Calculated properties

formula & method & W-C distance in the transition state (breaking bond) [Å] & magnitude of the transition state's imaginary frequency (rigid slab) [cm-1] & net Bader charge on the adsorbate in the transition state [e] & zero-point correction to the forward barrier [eV] \\
\hline
transfer of CH from adsorbed W(CH) to the W(110) surface, leaving a W adatom & rev-vdW-DF2 & 2.73 & 28 & -1.06 & 0.00 \\